InW₃ (space group Fm3̄m) by PBE (remark: doubtful: it includes the strain energy of another functional's geometry) → mixing energy relative to W and In in the Im3̄m structure 631.8 meV per atom
TiNb₃H₈ (space group Pm3̄m) by PBEsol → average DOS within approximately ±0.4 eV of the Fermi level 0.336 states/eV per atom, Hill-averaged shear modulus G_H 75.15 GPa, modulus of elasticity (Hill average) 198.0 GPa, highest Gamma-point phonon wavenumber of the calculated cell 1384 cm⁻¹, formation energy referenced to the Fm3̄m phases of TiH₂ and NbH₂ -1.836 meV per atom, Voigt-Reuss-Hill Poisson ratio ν_VRH 0.318
tetragonal platinous sulfide by PBEsol → a-axis length 3.474 Å, length of lattice vector c 6.069 Å, ρ 10.30 g/cm3, mean distance to the closest neighbouring atom 2.306 Å, avg. distance from S to its 4 NNs 2.306 Å; vs expt.: a = 3.47, c = 6.1 Å (cooperite), density 10.254 g/cm³ (cooperite, X-ray)
Ca₂Ge (dicalcium germanide) (space group Fm3̄m) by PBEsol → Hill-averaged shear modulus G_H 24.86 GPa, modulus of elasticity (Hill average) 61.07 GPa, elastic stiffness c11 83.11 GPa, elastic stiffness c12 14.66 GPa, elastic stiffness c44 20.02 GPa
InBP₂ (space group P3m1) by r²SCAN+rVV10 (remark: doubtful: it includes the strain energy of another functional's geometry) → E_f 0.08 eV/atom
MgIn₂GeN₄ (space group I4̄) by PET-OMAD-S (machine-learned potential) → Hill-averaged shear modulus G_H 64.83 GPa, modulus of elasticity (Hill average) 168.7 GPa, elastic stiffness c11 190.6 GPa, elastic stiffness c12 118.2 GPa, elastic stiffness c13 114.4 GPa, elastic stiffness c33 194.2 GPa
γ-titanium monoaluminide (space group P4/mmm), at p = 20 GPa by vdW-DF-cx → average DOS within approximately ±0.2 eV of the Fermi level 0.834 states/eV per atom, mean magnitude of the group velocity on the Fermi surface 3.969 10⁵ m/s, isotropically averaged Drude plasma energy 5.415 eV, ab-plane unscreened plasma frequency 5.566 eV, ħω_p,c 5.100 eV, mean ρ_0 × λ over crystal directions 7.750 10⁻¹⁶ Ω m²
Zr2TiC3 (space group I4/mmm) by PBEsol → elastic stiffness c33 508.2 GPa, elastic stiffness c44 153.9 GPa, Voigt-Reuss-Hill Poisson ratio ν_VRH 0.211, polycrystalline longitudinal elastic wave velocity v_l 8.672 km/s, transverse acoustic velocity v_T in polycrystalline form 5.245 km/s, Debye temperature Θ_D from the average sound velocity 756.2 K
cubic diamond (carbon) by PBEsol → directionally averaged lattice thermal conductivity κ_L at 300 K 2339 W/m·K, mean κ_lat of the monoisotopic crystal at T = 300 K 3229 W/m·K; vs expt.: thermal conductivity 2000 W/(m K) (diamond, type I)
Sn₄Te₃Se (space group Pm3̄m) by PBEsol → Hill-averaged shear modulus G_H 28.74 GPa, modulus of elasticity (Hill average) 72.27 GPa, highest Gamma-point phonon wavenumber of the calculated cell 97.80 cm⁻¹, Voigt-Reuss-Hill Poisson ratio ν_VRH 0.258, polycrystalline longitudinal elastic wave velocity v_l 3.674 km/s, transverse acoustic velocity v_T in polycrystalline form 2.100 km/s
NaNCO (space group R3m) by WC → computed smallest direct gap 4.677 eV
W₃Nb (space group Pm3̄m) by revPBE → volume 17.3 Å^3/atom
rock-salt lithium chloride by GW (G0W0 from PBE) → computed VBM–CBM gap 9.16 eV; vs expt.: band gap 9.5 eV (rock-salt, approximate)
D022 titanium trialuminide (space group I4/mmm), +0.75% biaxial strain parallel to (001) by PBE (remark: without LO-TO splitting) → top zone-centre optical mode 333 cm⁻¹
TiW₂N₃ (space group P6̄m2) by r2SCAN → average DOS within approximately ±0.2 eV of the Fermi level 0.356 states/eV per atom, isotropically averaged Drude plasma energy 4.172 eV, ab-plane unscreened plasma frequency 4.600 eV, ħω_p,c 3.146 eV, mean ρ_0 × λ over crystal directions 12.48 10⁻¹⁶ Ω m², ρλ figure of merit for basal-plane transport 10.73 10⁻¹⁶ Ω m²
KCaF3 (space group Pm-3m) by PBE → average electron effective mass 0.57 m_0
antiperovskite MgCNi₃, +1% biaxial strain parallel to (001) by LDA → average DOS within approximately ±0.2 eV of the Fermi level 0.873 states/eV per atom
AlBN₂ (space group P4̄m2) by r2SCAN → computed VBM–CBM gap 3.62 eV
MgCu₂Ge (space group Fm3̄m) by r2SCAN → volume 14.0 Å^3/atom
B2AsSb (space group P-4m2), +3.6% biaxial strain in the (001) plane, other dimensions held by PET-MAD-S 1.6 (machine-learned potential) (remark: without LO-TO splitting) → top zone-centre optical mode 636 cm⁻¹
K₃AgBr₄ (space group Pm3̄m) by PET-OMAD-S (machine-learned potential) → Debye temperature Θ_D from the average sound velocity 161.1 K
Na2O (space group Fm-3m) by PBEsol → average electron effective mass 0.32 m_0
NaYSe₂ (space group R3̄m), -0.8% biaxial strain parallel to (0001) by PBEsol on HSE06 bands + spin-orbit coupling → one-third of the trace of the electron mobility tensor at 300 K 39.53 cm²/Vs, average in-plane electron mobility at 300 K (strain plane) 43.32 cm²/Vs, electron drift mobility at 300 K, perpendicular to the strain plane 31.97 cm²/Vs, hole mobility at 300 K averaged over x, y and z 35.78 cm²/Vs, average μ_h in the strain plane at 300 K 48.32 cm²/Vs, μ_h,⊥ (⊥ to strained plane, T = 300 K) 10.71 cm²/Vs
Sc₂AlC₂ (space group I4/mmm) by PBEsol → ρλ figure of merit for basal-plane transport 11.72 10⁻¹⁶ Ω m², ρλ product along [001] 10.37 10⁻¹⁶ Ω m², Voigt-Reuss-Hill Poisson ratio ν_VRH 0.216, polycrystalline longitudinal elastic wave velocity v_l 8.730 km/s, transverse acoustic velocity v_T in polycrystalline form 5.253 km/s, Debye temperature Θ_D from the average sound velocity 727.7 K